Computed values

Task: estimate the HSE06 result for FeO₄Sr (I4₁/amd, #141).
Answer: volume 15.4 Å³/atom

Q: What does r2SCANh give for CdI₂Se₃ (P1̄, #2)?
A: The volume is 36.6 Å³/atom.

Q: What does r2SCAN give for the (001) surface of ScCrO3 (Pnma)?
A: The surface energy is 1.93 J/m2.

Q: What does r2SCANh give for Li₄Mo₇O₃₂OsPr₄ (P1, #1) (remark: 4f levels left out)?
A: The theoretical band gap with spin-orbit coupling is 1.66 eV.

Task: estimate the r2SCAN result for ScGa3Al2 (P-3m1).
Answer: shear modulus 46 GPa and Young's modulus 116 GPa

Q: What does RPBE give for a (100)-oriented skutterudite BaFe₄Sb₁₂ surface?
A: The adsorption energy of H by RPBE is -0.01 eV, the adsorption energy of OH by RPBE is -0.18 eV and the adsorption energy of H less that of OH by RPBE is 0.16 eV.

Task: estimate the r2SCAN+rVV10 result for TeTh (I4₁md, #109).
Answer: formation energy -1.21 eV/atom

Q: What does DD-RSH-CAM with spin-orbit coupling give for Al₂InO₆Y (Pmn2₁, #31)?
A: The theoretical excess of the least direct gap over the band gap by DD-RSH-CAM is 0.00 eV.

Q: What does r2SCAN give for In₅IrPd₄ (Cmmm, #65)?
A: The formation energy is -0.48 eV/atom.

Q: What does r2SCAN give for AuS₂Ta₁₄ (I4/mmm, #139)?
A: The bulk modulus is 166 GPa.

Q: What does r2SCAN+U give for KBa14GdNi16O32 (Pm)?
A: The density is 5.94 g/cm³ and the energy above competing phases is 55 meV/atom.

Task: estimate the HSE06 result for Hf₂Ni₃Si₄ (Cmce, #64).
Answer: theoretical band gap 0.00 eV

Task: estimate the HSE06 result for Ho₃S₆Sc (Ia3̄, #206) (remark: 4f levels left out).
Answer: theoretical band gap 3.02 eV

Task: estimate the r2SCAN result for GeMg₂O₄ (Imma, #74).
Answer: magnetic moment 0.00 μB/atom

Q: What does r2SCAN+rVV10 give for I₃LiTh₂ (I4/mmm, #139) (remark: the magnetic order is undecided)?
A: The largest atomic moment is 0.11 μB, the magnetisation is 0.03 T, the size of the spin polarisation at Fermi level is 0.00 % and the lead of parallel spins over the best other order is 1 meV per magnetic atom.

Task: estimate the r2SCAN result for a (100)-oriented CuGe₂Ni₇Si₂ surface (Pm, #6) (remark: on the Cu side of (100), next to Ni).
Answer: barrier to splitting adsorbed H2 in r2SCAN 0.15 eV and transition-state energy for splitting H2 in r2SCAN -0.26 eV

Q: What does HSE06 give for Ca₂Pb₄S₇Sr (I4/mmm, #139)?
A: The theoretical band gap is 1.45 eV.

Task: estimate the r2SCAN result for Ag₁₈AuHg₃In₆ (P6₃/m, #176).
Answer: volume 18.8 Å³/atom

Task: estimate the r2SCAN+U result for Mg₇Mo₈O₃₂ (C2, #5).
Answer: formation energy -2.26 eV/atom

Q: What does r2SCAN+rVV10 give for a (010)-oriented AlGaN₂ surface (Pna2₁, #33)?
A: The surface energy is 2.45 J/m2.

Task: estimate the the study of doping limits (r2SCAN, against HSE06's band edges) result for Ac₂O₄Zn (P4₂/ncm, #138).
Answer: p-type doping limit above the valence-band top -0.20 eV

Task: estimate the r2SCAN+rVV10 result for BiNaRaTe₃ (Cmcm, #63).
Answer: shear modulus 17 GPa and Young's modulus 43 GPa

Task: estimate the r2SCAN result for AsPdSc (F4̄3m, #216).
Answer: density 6.64 g/cm³, energy above competing phases 70 meV/atom and cohesive energy 4.81 eV/atom

Task: estimate the HSE06 result for LiNbO₂ (P6₃/mmc, #194).
Answer: theoretical least direct gap 2.44 eV, density 5.81 g/cm³ and energy above competing phases -118 meV/atom